* SrAs2O6 (P63/mcm): r2SCAN meta-GGA formation energy -1.9 eV per atom
* fluorite plutonium(IV) oxide: r2SCAN meta-GGA formation energy -3.6 eV per atom [experiment: formation enthalpy -1055.8 kJ/mol, or -3.6475 eV/atom (fluorite)]
* molybdenum diphosphide (Cmc21): r2SCAN meta-GGA formation energy -0.6 eV per atom
* PtP2O6F2 (P-3): r2SCAN+rVV10 formation energy -2.0 eV per atom